First-principles data

r2SCAN+rVV10 run on Pb2STe (space group R-3m, #166) (remark: doubtful: it includes the strain energy of another functional's geometry) finished: total energy with respect to the P4/mmm structure = -70.27 meV per atom
PBEsol+SOC run on Fe2In3 intermetallic (space group P-3m1, #164) finished: DOS near E_F (about ±0.2 eV) = 0.580 states/eV per atom, largest atomic spin magnetic moment = 2.217 μ_B, max. abs. orbital moment on a single atom = 0.098 μ_B
DFT-HSE06 run on Zn4Mg2Se5S (space group P1, #1) finished: density = 4.317 g/cm3, mean nearest-neighbour distance = 2.442 Å, a-axis lattice constant = 7.020 Å, unit-cell edge length b = 7.020 Å, cell parameter along the c axis = 7.040 Å, average Zn-site bond length (4 nearest neighbors) = 2.463 Å
DFT-r2SCAN run on Ni2GeSi (space group P4/nmm) finished: formation energy = -0.28 eV per atom
MS2 run on CrPt2Ga (space group P4/mmm) (remark: doubtful: it includes the strain energy of another functional's geometry) finished: formation energy = -0.49 eV per atom
rev-vdW-DF2 run on La2CAt2 (space group P-3m1, #164) (remark: doubtful: the gap is so narrow that the bands may be inverted) finished: electron effective mass m* = 0.50 m₀
SevenNet-l3i5 (machine-learned potential) run on HfTi2Mo2N5 (hafnium titanium molybdenum nitride) (space group R3m, #160) finished: bulk modulus = 283 GPa
HSE06+D3 run on Be2F3I (space group Cm, #8), +1% strain applied along the [010] axis finished: calculated band-gap energy = 6.05 eV
DFT-PBEsol run on K2TlAs (potassium thallium arsenide) (space group Amm2, #38) finished: V/N = 35.3 Å^3/atom
MACE-MPA-0 (machine-learned potential) run on LaCo3CuC (lanthanum cobalt copper carbide) (space group P6/mmm, #191) finished: formation energy = -0.13 eV per atom
DFT-r2SCAN run on KAgHgS2 (potassium silver mercury sulfide) (space group P1, #1) finished: calculated band-gap energy = 0.94 eV
DFT-r2SCAN run on VCo5Ga6 intermetallic (space group Immm, #71), ε_biax = +3% in the (010) plane finished: magnetic moment = 0.39 μB per atom